HSE06 on r2SCAN geometries run on amorphous In-Ga-Zn oxide (In:Ga:Zn = 5:1:6), Ga atom (neighbours O at 1.86, 1.86 and 1.87 Å; H at 1.59 Å; nearest metal In at 3.06 Å; 1.59 Å from the defect) at an O vacancy holding one H (charge -1; as H on metal; the missing O was bonded to 1 In, 1 Ga and 1 Zn; nearest metals Ga at 1.6 Å, In at 2.2 Å, Zn at 2.9 Å, In at 3.3 Å and In at 3.5 Å) (remark: such values missed their lab check; a learned potential made the glass; it may ionize in a larger cell; metals trap two of the electrons, and in HSE06 such forms are almost never as stable as charge +1) finished: gallium-71 quadrupolar coupling C_Q = -15.6 MHz, EFG tensor asymmetry = 0.62
r²SCAN run on Si(110)/SiO2/HfO2 system, Si dangling bond (backed by three Si, a centre of the Pb family) near the interface, 0.7 Å into the Si from interface 1, the upper (110) face of Si against SiO2, total charge 0, reaction: Si• + H2 → Si-H + H (remark: one path at one site in one model; the end was held apart, and is no minimum; a doubtful saddle; no saddle lies above both ends; only H's modes are counted; the same calculation in HSE06 missed its lab check) finished: ZPE correction to the forward barrier (H) = -0.108 eV, ZPE(TS) − ZPE(initial state), D isotope = -0.076 eV, ZPVE correction to the reverse reaction barrier with H = 0.000 eV, ZPVE correction to the reverse reaction barrier with D = 0.000 eV, zero-point energy contribution to ΔE of reaction, with hydrogen = -0.108 eV, zero-point energy contribution to ΔE of reaction, with deuterium = -0.076 eV
rev-vdW-DF2//r2SCAN+rVV10 run on Si(100) 2×1 with both atoms of every dimer bearing one H, etch step (*Si)2(*SiH)Si(OH) + H2O(g) + H2O(g) → (*Si)(*SiH)Si(OH)2 + *SiH + H2O(g) (H2O breaking the Si-Si back bond, with a second H2O as the proton's relay), 1.18 nm^2 surface supercell (remark: not checked against measurements) finished: total binding energy of the two co-adsorbed molecules before reaction (negative if bound) = -0.87 eV, energy change of reaction, separated reactants to products after desorption = -0.28 eV, energy of reaction at the most favorable site found, from isolated reactants to desorbed products = -0.33 eV, reaction energy before product desorption, relative to the separated reactants = -0.64 eV, energy change on desorption of the gaseous product = 0.36 eV
r2SCAN+rVV10 run on free-standing (101) slab of polar orthorhombic (Pca21) HfO2 with 8 cation layers, polar axis along c, under -1.5% biaxial strain, 1 OH⁻ adsorbed on the positive surface and 1 H⁺ on the negative surface per 35 Å² cell (remark: not checked against measurements) finished: interlayer spacing between cation layers 7 and 8 (numbered from the positively polarized surface) = 1.653 angstrom
RPBE on rescaled PBEsol geometries run on Co (P63/mmc), suspended (11-20)-oriented film, 0.74 nm in thickness,, thickness of 6 atomic planes finished: DOS at EF = 0.875 states/(eV atom)
r2SCAN+rVV10 on rescaled PBEsol geometries run on Ni (Fm-3m), Cd impurity on the (100) surface, stepped (9 -1 1) surface without reconstruction, 11.0 Å terraces, steps parallel to [011], one first-layer Ni at the terrace center replaced by Cd for every 7.3 Å of step finished: local magnetic moment on Cd = 0.0 μB
transition-state theory on rev-vdW-DF2//r2SCAN+rVV10 run on bare TiN(100), reaction MoOCl4 → MoOCl3* + Cl* at a full inhibitor layer of aniline (bound by aniline → C6H6N* + ½ H2; 4.5 per nm²), 1.78 nm² cell, gas at 10 Pa (remark: not checked against measurements; an unconfirmed saddle; its electronic state is in doubt; the adsorbed precursor is ionized, so this holds only at about one per cell; the top may be a constrained point on the way into the layer; with estimated vibrations) finished: log10 of the rate constant from the adsorbed state in s⁻¹ at 400 °C = 2.1
r²SCAN run on interstitial F in a heterostructure of amorphous HfO2 between TiN(001) electrodes carrying 5.2 extra O per square nanometre, 2.5 Å from the terminating plane of the electrode at interface 1, density per area 8.6×10¹³ cm⁻² (remark: one site in one model; includes a wider rearrangement of the stack; not checked against measurements) finished: ΔEf at the gate-electrode Fermi level, F2 molecules as reference = -2.68 eV
rev-vdW-DF2 run on the reaction MoO2F2* → MoOF2* + O* on Mo(111) finished: breaking Mo-O bond distance at the TS = 2.77 angstrom, imaginary frequency of the transition state (magnitude, rigid slab) = 167 1/cm, q_ads(TS), net Bader charge = -2.44 e, E_ZPE(TS) − E_ZPE(IS) = -0.03 eV
transition-state theory on HSE06-D3(BJ)//r2SCAN+rVV10 run on NH2/NH-terminated amorphous Si3N4 (4.3 NH2/nm², 4.3 NH/nm²), reaction NH2* + OctSH → C8H17S* + NH3 (OctSH = 1-octanethiol), surface cell area 2.33 nm², p = 10 Pa (remark: r2SCAN+rVV10 missed its lab check on sticking probabilities; its edge-sharing tetrahedra may be unusually reactive; one patch of a glass that a learned potential made; the slab has a lower form) finished: log10(r_net / s⁻¹) per site at 150 °C, competing reactions neglected = -3.8, log10(r_net / s⁻¹) per site at 250 °C, competing reactions neglected = -3.7, log10(r_net / s⁻¹) per site at 350 °C, competing reactions neglected = -3.6, log10(r_net / s⁻¹) per site at 450 °C, competing reactions neglected = -3.6
HSE06 run on O_i defect in amorphous In-Ga oxide, cation ratio In:Ga = 1:5, peroxide configuration when the defect charge is 0, one O coordinated by two Ga (1.95, 1.98 Å), the other by Ga (1.92 Å) and In (2.58 Å) (remark: a learned potential made the glass; not checked against measurements, and a related check on crystals missed; one site in one model) finished: transition level (0/2−) above Ev = 1.58 eV
HSE06-D3(BJ)//r2SCAN+rVV10 run on amorphous SiO2 with 4.1 OH per nm², reaction [C2H3O2]* + HfCp2Me2 → Me* + [C2H3O2]Hf(C5H5)2Me (HfCp2Me2 = bis(cyclopentadienyl)dimethylhafnium) at a full inhibitor layer of acetic acid (bound by AcOH + OH* → C2H3O2* + H2O; 3.4 per nm²), 1.45 nm² cell (remark: not checked against measurements; one patch of a glass that a learned potential made; the separated products may be too high; the slab has a lower form) finished: ΔEr for non-interacting reactants going to non-interacting products = -0.85 eV
RPBE//rev-vdW-DF2 run on PtAl2 (Fm-3m), (110) surface (remark: not checked against measurements) finished: work function Φ = 4.40 eV
transition-state theory on optB88-vdW//r2SCAN+rVV10 run on hydroxylated monoclinic ZrO2(-111) facet bearing 4.5 bridging OH groups per square nanometer, reaction O-H* + Mo(MeCp)(CO)2(NO) → O-Mo(CO)2(NO)* + MeCpH (Mo(MeCp)(CO)2(NO) = dicarbonyl(methylcyclopentadienyl)(nitrosyl)molybdenum), surface cell area 1.33 nm², p = 10 Pa (remark: r2SCAN+rVV10 missed its lab check on sticking probabilities; with estimated vibrations) finished: Arrhenius activation energy Ea with the adsorbed state as initial state, T = 250 °C = 0.84 eV, log10 of the rate constant from the adsorbed state in s⁻¹ at 250 °C = 5.0, log10 of the back-reaction rate constant in s⁻¹ at 250 °C = 10.8, log10 of the reaction probability at 250 °C = -4.6
r2SCAN-D4//ωB97X-D3(BJ) run on reaction CoF(CO)(g) + e⁻ → Co(CO)⁺(g) + F(g) + 2e⁻ (remark: not checked against measurements) finished: thermodynamic threshold (T = 0 K) = 12.85 eV
RPBE + a Boltzmann size-effect model run on HfNi2Si2 (I4/mmm), averaged over orientations, single crystal with fully diffuse surfaces (remark: not checked against measurements; its bulk resistivity comes from a calculation that missed its lab check) finished: film resistivity ρ at t = 5 nm, T = 295 K = 24.8 μΩ cm, film resistivity ρ at t = 10 nm, T = 295 K = 19.5 μΩ cm, film resistivity ρ at t = 20 nm, T = 295 K = 16.7 μΩ cm, film resistivity ρ at t = 50 nm, T = 295 K = 15.1 μΩ cm